{"compound": "InGaZnO₄ quenched into the amorphous state at 270 K ps⁻¹", "system": "Ga atom (neighbours O at 1.81, 1.87, 1.89 and 1.90 Å; nearest metal Ga at 2.97 Å; 2.11 Å from the defect) at an O vacancy (charge +2; the missing O was bonded to 2 In and 1 Ga; nearest metals Ga at 2.1 Å, In at 2.4 Å, In at 2.8 Å, Ga at 3.5 Å and In at 3.8 Å)", "method": "LAK on r2SCAN geometries", "remark": "such values missed their lab check; a learned potential made the glass; includes a lasting rearrangement of the glass", "C_Q (e²qQ/h) of ⁷¹Ga [MHz]": 36.5, "quadrupolar asymmetry parameter ηQ": 0.38}